First-principles data

## monoclinic Ni4PtRu (#12)
PBEsol results
V/N: 12 Å³ per atom

## W2GeSn3 (Cm), +6.75% shear strain between [010] and [001]
r2SCAN results
calculated VBM–CBM gap: 0.0 eV

## tetragonal PtCo2W (#123)
optB86b-vdW+SOC results
remark: doubtful: the average over energy may be far from the value at the Fermi level itself, and can even change the other way
density of states N(E) averaged over approximately E_F ± 0.2 eV: 0.928 states/eV per atom

## orthorhombic Y2In2B3N7 (#44)
PET-OMat-S (machine-learned potential) results
V/N: 11 Å³ per atom